Calculated properties

w-AlN, complex formed by Ti substituting for Al and H in an interstitial position, charge -1, spin 1/2, about Cs symmetry, nucleus: Al with 4 N at 1.85 to 1.91 Å, 3.22 Å from the atom with the most spin by PBEsol on HSE06 geometries → e²qQ/h of ²⁷Al -3.99 MHz, spin-up minus spin-down electron count in the atom's Voronoi cell 0.009 electrons
α-Al2O3 (#167), complex formed by C substituting for Al and Zr substituting for Al, charge -1, spin 1/2, about C1 symmetry, nucleus: Al with 6 O at 1.81 to 1.97 Å, 2.68 Å from the atom with the most spin by r2SCAN on HSE06 geometries (remark: this charge is never the stable one) → e²qQ/h of ²⁷Al -2.80 MHz, spin-up minus spin-down electron count in the atom's Voronoi cell 0.013 electrons